DFT results

TASK gives HfSn₂SSe₅ in P3m1 (+1.5% uniaxial strain along [1-100]) an effective mass of electrons of 0.45 m0. hybrid DFT (HSE06) gives ordered In₀.₂₅Ga₀.₇₅Sb₀.₅As₀.₅ in R3m (at 8 GPa) a computed smallest direct gap of 0.561 eV. SOGGA gives MgIrRhAl in F4̄3m (+3% biaxial strain in the (001) plane) a density of states N(E) averaged over approximately EF ± 0.2 eV of 0.294 states/eV per atom, an average electron speed at the Fermi level of 8.439 10⁵ m/s, a strain energy of 25.55 meV per atom and a mean in-plane stress σ∥ (positive = tensile) of 9.708 GPa. WC predicts that MnPd₅P in P4/mmm (remark: doubtful: it includes the strain energy of another functional's geometry) has a formation energy per atom of -0.40 eV/atom. DFT (LDA) gives MnAu in P4/mmm (on the lattice of MnPd) a density of states N(E) averaged over approximately EF ± 0.4 eV of 0.879 states/eV per atom, a maximum local spin moment of 3.055 μB, a MCA energy (positive for easy-axis anisotropy) of -0.838 meV per atom, a MAE per unit volume (positive for easy-axis anisotropy) of -10.13 MJ/m³ and an orbital magnetic moment μL of the most magnetic species of 0.045 μB. As measured, unstrained MnAu (phase not stated) has an ordered moment of 4.6 μB (for Mn, neutron diffraction). DFT (PBEsol) predicts that Ti₃Sn₅ in Pmmm (on the lattice of Ti3In5) has a density of states N(E) averaged over approximately EF ± 0.2 eV of 0.866 states/eV per atom. v2-sregTM gives Al₂Hf₂O₇ in C2/m an effective mass of electrons of 0.54 m0. optB88-vdW gives Cu₈In₃Sn in R3m a computed bandgap energy of 0.00 eV. DFT (r2SCAN) predicts that SrB₆ in Pm3̄m (-2.25% uniaxial strain along [110], other dimensions held) has a wavenumber of the lowest-lying optical phonon at the Brillouin zone centre (negative if imaginary) of 168.3 cm^-1. SevenNet-l3i5 (machine-learned potential) gives Sr₂Ta₂O₇ in Cmc2₁ (+1% biaxial strain in the (001) plane) (remark: doubtful) a strain energy of 2.403 meV per atom and a mean in-plane stress σ∥ (positive = tensile) of 2.650 GPa. DFT (r2SCAN) predicts that Ti4SiC3 in P63/mmc (on the lattice of Ti4GaC3) has a density of states N(E) averaged over approximately EF ± 0.4 eV of 0.278 states/eV per atom. MVS predicts that Hf₃Co₆B₃Si₂Ge in Fmm2 (-2.25% biaxial strain in the (001) plane) has a density of states N(E) averaged over approximately EF ± 0.4 eV of 0.520 states/eV per atom.